First-principles data

When Co5Pt4H (I-4m2) (u: 7.0, double counting: fixed, kelvin: 600) is calculated with PBEsol+DMFT at 600 K with U = 7 eV and a fixed double counting, paramagnetic, the band gap of the paramagnetic state from DMFT is 0.0 eV, the DFT+DMFT mass enhancement factor is 2.8, the DMFT electronic specific heat coefficient per formula unit is 187.0 mJ/(mol K²), the DMFT long-time local moment along one axis in the paramagnetic state, maximum over sites is 1.4 Bohr magnetons and the largest instantaneous local magnetic moment along one axis from DMFT is 1.84 Bohr magnetons.

When MoCl3 (P63/mcm, hexagonal) is calculated with r2SCAN+U+rVV10, the formation enthalpy is -1.26 eV/atom. Experiment gives MoCl3 (phase not stated) a formation enthalpy of -393.1 kJ/mol (298 K).

We ran r2SCAN on B2 YAu (Pm-3m, cubic) and found that its calculated band gap is 0.00 eV.

When CsSbO2 (C2/c, monoclinic) is calculated with HSE06, the calculated direct band gap is 3.44 eV.

When Fe2BeSi2 (I4mm) is calculated with r2SCAN, the formation enthalpy is -0.26 eV/atom.

We ran PBE on ReGa2Ge (P21/c, monoclinic) (non-spin-polarized) and found that its density is 8.83 g/cm^3 and its E_coh is 4.30 eV/atom.

When tetragonal CsHF2 (I4/mcm, tetragonal) is calculated with PBE, the cell volume per atom is 19.5 Å^3/atom.

We ran r2SCANh on LiAsO3 (Fddd, orthorhombic) and found that its magnetic moment per atom is 0.00 μB/atom.